{"compound": "am-InGaZnO₄", "system": "O atom (bonded to 1 Ga and 2 Zn; to 1 Ga and 3 Zn without the defect; 3.96 Å from the defect) at an O vacancy holding one H (charge +1; as H on metal; the missing O was bonded to 1 In, 1 Ga and 2 Zn; nearest metals Ga at 1.9 Å, Zn at 2.3 Å, Zn at 2.4 Å, In at 2.5 Å and Zn at 3.2 Å)", "method": "LAK on r²SCAN geometries", "remark": "such values missed their lab check; a learned potential made the glass; the sign means little, as η is near 1", "quadrupole coupling C_Q of ¹⁷O [MHz]": 4.89}